Simulation summary

formula; space group; case; method; result
MgAgSn; I4/mmm; Pd substituting for Ag, 1 in 10; HSE06; density of states within about 0.4 eV of the Fermi level 0.302 states/eV per atom
Fe-Co-Ni compound Fe₂CoNi₄; I4/mmm, no. 139; Ru at the Fe position, 10% Ru doping; r2SCAN; "density of states within about 0.4 eV of the Fermi level 0.957 states/eV per atom; spin polarisation near the Fermi level -63.46 %; net spin moment of the cell 47.4 μB; largest spin moment on one atom 2.805 μB"
Zr-Ti-Mo-Cu compound ZrTiMoCu; F4̄3m, no. 216; Mn at the Ti position, 1 out of 8; PBEsol; "density of states within about 0.4 eV of the Fermi level 0.784 states/eV per atom; spin polarisation near the Fermi level 3.61 %; net spin moment of the cell 3.812 μB; largest spin moment on one atom 2.917 μB"
Sr2Ir3PtGa4; P-4m2; -; r2SCAN; density of states within about 0.4 eV of the Fermi level 0.353 states/eV per atom
RuCu2O5; C2/m; neutral Ru-on-Cu antisite (4-fold site), 32-atom cell; r2SCAN+D3(BJ); density of states within about 0.4 eV of the Fermi level 0.586 states/eV per atom
scandium iron silicide (ScFeSi); P4/nmm, no. 129; -; PBEsol; density of states within about 0.4 eV of the Fermi level 0.868 states/eV per atom
La-Pd-Zn-In compound La₂Pd₄Zn₃In; P4̄m2, no. 115; neutral La-site vacancy, 30-atom host supercell; TM; density of states within about 0.4 eV of the Fermi level 0.567 states/eV per atom
NiGaSn; F-43m; -; AM05+U; density of states within about 0.4 eV of the Fermi level 0.331 states/eV per atom
FeRhNi6; P4/mmm; -; vdW-DF2; "density of states within about 0.4 eV of the Fermi level 1.347 states/eV per atom; spin polarisation near the Fermi level -41.91 %; largest spin moment on one atom 2.761 μB"
Ag2CuSbTe4; I-42m; Mg substituting for Cu, 1 in 5; AM05; density of states within about 0.4 eV of the Fermi level 0.452 states/eV per atom
Cu1 Ge2 P3; Imm2, no. 44; neutral O interstitial, 30-atom host supercell; HSE06; density of states within about 0.4 eV of the Fermi level 0.027 states/eV per atom
BaAu3Bi3; P63/m; neutral Au vacancy, 28-atom cell; r2SCAN; density of states within about 0.4 eV of the Fermi level 0.386 states/eV per atom
Ba-Sr-Pd compound BaSr₃Pd; I4mm, no. 107; neutral Sr-site vacancy (9-fold site), 25-atom host supercell; r2SCAN+SOC; density of states within about 0.4 eV of the Fermi level 0.790 states/eV per atom
tetragonal Pt₃Al; P4/mbm, no. 127; Ag at the Al position, 1 out of 8; HSE06; density of states within about 0.4 eV of the Fermi level 0.464 states/eV per atom
Ni-Au-Cu-Sn compound Ni₂Au₃CuSn₆; P3̄m1, no. 164; -; HISS; density of states within about 0.4 eV of the Fermi level 0.307 states/eV per atom
Sr-Au-Zn-Ga compound SrAu₂ZnGa; I4̄m2, no. 119; In at the Ga position, 1 out of 5; HSEsol; density of states within about 0.4 eV of the Fermi level 0.408 states/eV per atom